First-principles data

| Crystal | Space group | Functional | Beryllium K-edge XANES linear dichroic signal [Mb] | BSE depth of the lowest-energy Be K-edge XAS peak below the CBM [eV] |
|---|---|---|---|---|
| CuBe2GaSe4 | I-42m | BSE on r2SCAN | 4.80 | 0.2 |